Computed values

Me-amd adsorbed on Al-terminated NiAl(100) (Me-amd: N,N'-dimethylacetamidinate) was studied in rev-vdW-DF2, where its minimum bond length from adsorbed-species nitrogen to surface aluminum equals 1.90 Å, its minimum bond length from adsorbed-species carbon to surface aluminum equals 2.14 Å, its longest C-N bond length in the adsorbate equals 1.52 Å and its r(C–C) within the adsorbate equals 1.52 Å. Within rev-vdW-DF2, N(CH3)3 adsorbed on Al/Cu-terminated η2-CuAl(001) (axes b < c < a) is found to have a minimum bond length from adsorbed-species nitrogen to surface aluminum of 2.15 Å and a longest C-N bond length in the adsorbate of 1.49 Å.